{"compound": "fcc Cu(110) with a thin Cu₂O capping layer generated by melt-quench", "system": "film areal density 39×10¹⁴ cm⁻², averaged over 2 structural models, A = 108 Å²", "method": "LAK + Boltzmann transport", "remark": "the same calculation in r2SCAN missed its lab check; a learned potential made the layer", "1 − p, with p the Fuchs specularity parameter (0 for specular reflection)": 0.635, "dρ/d(1/t) per surface in the thick-film limit, averaged over transport directions [μΩ cm nm]": 8.37, "excess resistivity × film thickness per surface, thick-film limit, for current flow along [11̄0] [μΩ cm nm]": 7.99, "excess resistivity × film thickness per surface, thick-film limit, for current flow along [001] [μΩ cm nm]": 8.75}
{"compound": "charge-compensated Y/Si co-doped polar orthorhombic ZrO₂ (Pca2_1) with Y on 12.5% and Si on 6.25% of cation sites and vacancies on 3.12% of O sites", "system": "unstressed, disorder represented by a single Zr₂₆Y₄Si₂O₆₂ quasirandom cell", "method": "r2SCAN+rVV10", "average Bader charge per Y atom [e]": 2.26, "average Bader charge per Zr atom [e]": 2.68, "average Bader charge per Si atom [e]": 3.29, "average Bader charge per O atom [e]": -1.38}
{"compound": "CH₂CHCH₂ adlayer on the Si-terminated PtSi(011) surface (axes b < a < c)", "system": "surface cell area 1.58 nm²", "method": "optB88-vdW//rev-vdW-DF2", "remark": "not checked against measurements", "integral formation energy per adsorbate at 0.6 nm⁻², CH₄(g)/H₂(g) references [eV]": 1.76, "integral formation energy per adsorbate at 1.9 nm⁻², CH₄(g)/H₂(g) references [eV]": 1.78, "integral formation energy per adsorbate at 2.5 nm⁻², CH₄(g)/H₂(g) references [eV]": 1.81, "integral formation energy per adsorbate at 3.2 nm⁻², CH₄(g)/H₂(g) references [eV]": 1.89, "integral formation energy per adsorbate at 3.8 nm⁻², CH₄(g)/H₂(g) references [eV]": 1.93, "integral formation energy per adsorbate at 5.1 nm⁻², CH₄(g)/H₂(g) references [eV]": 2.01}
{"compound": "cyclo[C(CH2CH3)(O)CHCHCHCH] adsorbed on Ir(211)", "method": "rev-vdW-DF2", "nearest-neighbour O_ads–Ir_surf distance [Å]": 1.99, "nearest-neighbour C_ads–Ir_surf distance [Å]": 2.13, "length of the longest C-C bond within the adsorbed species [Å]": 1.54, "d(C–O) in the adsorbate [Å]": 1.42}
{"compound": "the reaction Ta(CH3)3Cl2* → Ta(CH3)2Cl2* + CH3* on Al-terminated Al3Ta(110)", "method": "harmonic transition-state theory on optB88-vdW//rev-vdW-DF2", "remark": "the same calculation in rev-vdW-DF2 missed its lab check on barriers; an adsorbed state has a lower form, perhaps behind a barrier; DFT didn't follow the whole path", "log10 kf(200 °C) in s⁻¹": 6.4, "log10 kf(300 °C) in s⁻¹": 7.1, "log10 kf(400 °C) in s⁻¹": 7.6}
{"compound": "gaseous RuClBr2", "system": "name: dibromochlororuthenium", "method": "ωB97X-D3(BJ)", "Hirshfeld spin population on each Br atom": 0.22}
{"compound": "orthorhombic NiSi", "space_group": "Pnma", "system": "V_Ni–P complex, 5 Ni and 3 Si around P, with one Si hop giving V_Si + Si_Ni", "method": "r²SCAN", "remark": "not checked against measurements", "binding energy of interstitial phosphorus to the vacancy excluding ZPE (positive for attraction) [eV]": 1.96, "vacancy trapping energy of interstitial phosphorus with zero-point correction (positive when trapping is favorable) [eV]": 1.96}
{"compound": "H at the Σ13 (31-40)[0001] symmetric tilt grain boundary in hcp Ru", "system": "one solute atom per 0.83 nm²", "method": "RPBE", "remark": "only its sign in r2SCAN was checked against measurements; the host has moments that may be an artifact", "Rice-Wang embrittlement energy per solute atom, signed negative for embrittlers and positive for cohesion enhancers, solute not redistributed after cleavage [eV]": -0.59}